Computed values

Mo4TaNb3 [P4/mmm] by LDA → average volume per atom 16 Å3/atom
TiRe3S5Te3 [P3m1] by r2SCAN+D3(BJ) → average volume per atom 21 Å3/atom
PtTiZrSe6 [P3m1] by rVV10 → average volume per atom 24 Å3/atom
AgLaSrSSe2 [Cmcm] by PBEsol → average volume per atom 25 Å3/atom